C4 La1 Pr1 in P4/mmm | DFT-r2SCAN (remark: 4f moments left out) | total magnetic moment per atom 0.00 μB per atom
NiAs-type TiSe in P63/mmc | r²SCAN+rVV10 | total magnetic moment per atom 0.00 μB per atom
Cu1 Li1 O1 in I4/mmm | DFT-HSE06 | total magnetic moment per atom 0.00 μB per atom
Cl1 N1 Sn1 in Pmmn | rev-vdW-DF2 | total magnetic moment per atom 0.00 μB per atom
CsCl-type LuIr | DFT-r2SCAN | total magnetic moment per atom 0.00 μB per atom
Ra1 S8 Zr4 in R3m | DFT-r2SCAN | total magnetic moment per atom 0.00 μB per atom
LiCuTa2O6 in R3 | DFT-HSE06 | total magnetic moment per atom 0.00 μB per atom
Cl7 Ga1 Rb2 in P21/m | DFT-r2SCAN | total magnetic moment per atom 0.00 μB per atom
I1 Lu1 Te1 in Cmcm | r²SCAN+rVV10 | total magnetic moment per atom 0.00 μB per atom
Be1 F1 H1 O1 in C2 | DFT-r2SCAN | total magnetic moment per atom 0.00 μB per atom
Ba1 F6 Mg2 in Fm-3m | DFT-HSE06 | total magnetic moment per atom 0.00 μB per atom
Cs3Ga3As4O12 in P-43m | r²SCAN+rVV10 | total magnetic moment per atom 0.00 μB per atom
Li6 Rh2 Sr1 in P6/mmm | DFT-r2SCAN | total magnetic moment per atom 0.00 μB per atom
Nd2TiO2Se3 in C2221 | r²SCANh (remark: 4f moments left out) | total magnetic moment per atom 0.00 μB per atom
B1 Na1 Pt1 in Pbam | DFT-r2SCAN | total magnetic moment per atom 0.00 μB per atom
Ge1 Pt2 Se2 Si1 in R3 | r²SCAN+rVV10 | total magnetic moment per atom 0.00 μB per atom